Simulation summary

## amorphous InGaZnO4, O atom (neighbours Ga at 1.86 Å (which has 4 O), Ga at 1.88 Å (4 O), In at 2.20 Å (5 O); 2.41 Å from the defect) at an O vacancy (charge +2; the missing O was bonded to 2 Ga and 1 Zn; nearest metals Ga at 1.6 Å, Zn at 1.9 Å, Zn at 2.5 Å, Ga at 2.8 Å and Zn at 3.1 Å)
DFT-r2SCAN results
remark: not checked against measurements; a learned potential made the glass; includes a lasting rearrangement of the glass; without the cell's charged background, about 0.2 eV higher per unit of positive charge; with the core hole its sign may differ
ΔE_B(O 1s, initial state) with respect to the pristine-film O average: 0.41 eV
O 1s binding energy shift in the initial-state approximation, relative to the same atom without the defect: 1.45 eV